We ran PET-OMat-S (machine-learned potential) on La₅Cd₂Sn [I4/mcm] (-3.6% biaxial strain in the (001) plane, other dimensions held) and found that its strain energy E_s is 23.90 meV atom⁻¹ and its avg. in-plane stress (+ = tension) is -3.609 GPa.

We ran r2SCAN meta-GGA on ordered InTe₀.₅Se₀.₅ [Fmmm] (-0.75% biaxial strain in the (010) plane) and found that its strain energy E_s is 0.674 meV atom⁻¹ and its avg. in-plane stress (+ = tension) is -0.452 GPa.

We ran rVV10 on Xe [Im-3m] (+1.2% shear strain between [001] and [110]) and found that its strain energy E_s is 0.143 meV atom⁻¹ and its shear stress is 0.067 GPa.

We ran PET-MAD-S 1.6 (machine-learned potential) on Cu₄Hg₂SiGeS₄Se₄ [P1] (-0.8% biaxial strain in the (010) plane) and found that its strain energy E_s is 1.022 meV atom⁻¹ and its avg. in-plane stress (+ = tension) is -1.002 GPa.

When Ru3CoAl4 [I4/mmm] (+0.5% biaxial strain in the (110) plane) is calculated with MACE-MPA-0 (machine-learned potential), the strain energy E_s is 0.783 meV atom⁻¹ and the avg. in-plane stress (+ = tension) is 1.921 GPa.

We ran r2SCAN meta-GGA on NaCl-type potassium bromide (-1.5% uniaxial strain along [111]) and found that its strain energy E_s is 0.393 meV atom⁻¹ and its uniaxial tensile stress (negative in compression) is -0.211 GPa.

We ran DFT (PBEsol) on YbPt₅ [Cm] (+2% biaxial strain in the (001) plane, other dimensions held) (remark: doubtful) and found that its strain energy E_s is 18.28 meV atom⁻¹.

We ran PET-OMat-S (machine-learned potential) on CdMoF6 [R-3] (+1.6% biaxial strain in the (0001) plane, other dimensions held) (remark: doubtful: it relaxed to a cell whose proportions differ from the given one's by over 8%) and found that its strain energy E_s is 0.623 meV atom⁻¹ and its avg. in-plane stress (+ = tension) is 0.351 GPa.

We ran PET-MAD-S 1.6 (machine-learned potential) on V₂CSb [P6₃/mmc] (+1.5% biaxial strain in the (0001) plane) and found that its strain energy E_s is 5.537 meV atom⁻¹ and its avg. in-plane stress (+ = tension) is 4.411 GPa.

When TaCo₄Al₅ [P4/mmm] (+1% biaxial strain in the (001) plane) is calculated with MACE-MPA-0 (machine-learned potential), the strain energy E_s is 2.253 meV atom⁻¹ and the avg. in-plane stress (+ = tension) is 2.859 GPa.

When Fe₁₃Ge₃ [Pm-3m] (+1.5% biaxial strain in the (001) plane) is calculated with r2SCAN meta-GGA (remark: doubtful), the strain energy E_s is -0.020 meV atom⁻¹ and the avg. in-plane stress (+ = tension) is 0.481 GPa.

We ran r2SCAN meta-GGA on Rh₃Zn₂Sb [P-3m1] (-2.4% uniaxial strain along [11-20], other dimensions held) (remark: doubtful) and found that its strain energy E_s is 7.997 meV atom⁻¹.

We ran MACE-MPA-0 (machine-learned potential) on In₃Ga₃PAs₅ [R3] (-0.5% uniaxial strain along [0001]) and found that its strain energy E_s is 0.217 meV atom⁻¹ and its uniaxial tensile stress (negative in compression) is -0.529 GPa.

When Mg₄ZnSeTe₄ [Cm] (+1.5% biaxial strain in the (001) plane) is calculated with SevenNet-l3i5+D3(BJ) (machine-learned potential), the strain energy E_s is 2.142 meV atom⁻¹ and the avg. in-plane stress (+ = tension) is 0.743 GPa.

When Mg₂Mn₂S₃Se [Cm] (+1% uniaxial strain along [001]) is calculated with SevenNet-0+D3(BJ) (machine-learned potential), the strain energy E_s is 0.408 meV atom⁻¹ and the uniaxial tensile stress (negative in compression) is 0.581 GPa.

We ran DFT (PBEsol) on Li₂BeSiTe₄ [P1] (+4.5% biaxial strain in the (001) plane, other dimensions held) and found that its strain energy E_s is 12.07 meV atom⁻¹ and its avg. in-plane stress (+ = tension) is 1.481 GPa.

We ran DFT (PBEsol) on MoIrCo₅Al [Amm2] (-1% biaxial strain in the (100) plane) and found that its strain energy E_s is 4.130 meV atom⁻¹ and its avg. in-plane stress (+ = tension) is -5.543 GPa.

We ran PET-MAD-S 1.6 (machine-learned potential) on silver orthoarsenate (Ag₃AsO₄) [P-43n] (-3% biaxial strain in the (001) plane) and found that its strain energy E_s is 6.749 meV atom⁻¹ and its avg. in-plane stress (+ = tension) is -2.499 GPa.

We ran PET-OMAD-S (machine-learned potential) on Pb₂CdSn₃S₆ [C2/m] (-3% uniaxial strain along [100]) and found that its strain energy E_s is 4.944 meV atom⁻¹ and its uniaxial tensile stress (negative in compression) is -2.062 GPa.

When TaW₃Se₈ [Pmm2] (-1.6% biaxial strain in the (010) plane) is calculated with r²SCAN+D3(BJ), the strain energy E_s is 7.999 meV atom⁻¹ and the avg. in-plane stress (+ = tension) is -3.950 GPa.

We ran MACE-MPA-0 (machine-learned potential) on W₂AlC [P6₃/mmc] (+3.38% shear strain between [11-20] and [0001]) and found that its strain energy E_s is 6.093 meV atom⁻¹ and its shear stress is 4.304 GPa.

We ran PET-OMAD-S+D3(BJ) (machine-learned potential) on C2H4S2 [Pna21] (+2.25% shear strain between [010] and [100]) (remark: doubtful: it relaxed to a cell whose proportions differ from the given one's by over 8%) and found that its strain energy E_s is 0.222 meV atom⁻¹ and its shear stress is 0.032 GPa.

When Ta₄VW [C2/m] (+1.5% shear strain between [010] and [001]) is calculated with PET-OMAD-S (machine-learned potential), the strain energy E_s is 0.364 meV atom⁻¹ and the shear stress is 0.460 GPa.

When BaCaCu₈P₄ [C2/m] (+1.5% biaxial strain in the (100) plane) is calculated with PET-OMat-S (machine-learned potential), the strain energy E_s is 3.159 meV atom⁻¹ and the avg. in-plane stress (+ = tension) is 2.006 GPa.

We ran DFT (PBEsol) on CdHg4SeTe4 [Imm2] (-3% biaxial strain in the (001) plane, other dimensions held) and found that its strain energy E_s is 18.66 meV atom⁻¹ and its avg. in-plane stress (+ = tension) is -3.218 GPa.

We ran DFT (PBEsol) on PtNi [Pmmn] (-1% uniaxial strain along [001]) and found that its strain energy E_s is 0.882 meV atom⁻¹ and its uniaxial tensile stress (negative in compression) is -2.409 GPa.

When ordered Si₀.₅Sn₀.₅ [P3m1] (-0.75% biaxial strain in the (0001) plane) is calculated with PET-MAD-S 1.6 (machine-learned potential), the strain energy E_s is 1.176 meV atom⁻¹ and the avg. in-plane stress (+ = tension) is -0.932 GPa.

We ran DFT (PBEsol) on CuAl2-type iron distannide (-2.4% biaxial strain in the (001) plane) and found that its strain energy E_s is 15.81 meV atom⁻¹ and its avg. in-plane stress (+ = tension) is -5.986 GPa.

We ran SOGGA on stannite-type Cu₂CdSnTe₄ (-1.5% uniaxial strain along [100]) and found that its strain energy E_s is 0.700 meV atom⁻¹ and its uniaxial tensile stress (negative in compression) is -0.481 GPa.

When Hf₃NbO₈ [P-4m2] (-2.25% biaxial strain in the (001) plane) is calculated with rev-vdW-DF2, the strain energy E_s is 20.78 meV atom⁻¹ and the avg. in-plane stress (+ = tension) is -14.15 GPa.

We ran MEAM (force field) on Mn4Ni5 [I4/mmm] (+1.5% biaxial strain in the (001) plane) (remark: not the ground state) and found that its strain energy E_s is 2.924 meV atom⁻¹ and its avg. in-plane stress (+ = tension) is 2.619 GPa.

We ran PET-OMat-S (machine-learned potential) on UCo₄Sn [F-43m] (+1.5% uniaxial strain along [111], other dimensions held) and found that its strain energy E_s is 2.292 meV atom⁻¹ and its uniaxial tensile stress (negative in compression) is 3.429 GPa.